HISS run on Ga dangling bond (backed by three N) with added OH near the interface of Al2SiO5 on GaN(0001), 0.8 Å into the GaN from interface 1, the Ga face, (0001), of GaN against Al2SiO5 (remark: one site in one model; the site was built around H, so may be tight; a lower structure may be missing; the passivant also bonds to other atoms; not checked against measurements) finished: passivation reaction energy (negative if exothermic) exchanging atoms with O2 molecules and H2 molecules (Fermi level at mid-gap of GaN) = -2.70 eV, passivation reaction energy (negative if exothermic) from H2O, releasing 1/2 H2 (Fermi level at mid-gap of GaN) = 0.06 eV
HISS run on Si dangling bond (backed by two O and one Si) with added OH near the interface of SiO2 on Si0.75Ge0.25(110) strained to Si, 1.4 Å into the amorphous SiO2 from interface 1 (remark: one site in one model; the site was built around H, so may be tight; a lower structure may be missing; not checked against measurements) finished: passivation reaction energy (negative if exothermic) exchanging atoms with O2 molecules and H2 molecules (Fermi level at mid-gap of Si0.75Ge0.25) = -5.29 eV, passivation reaction energy (negative if exothermic) from H2O, releasing 1/2 H2 (Fermi level at mid-gap of Si0.75Ge0.25) = -2.53 eV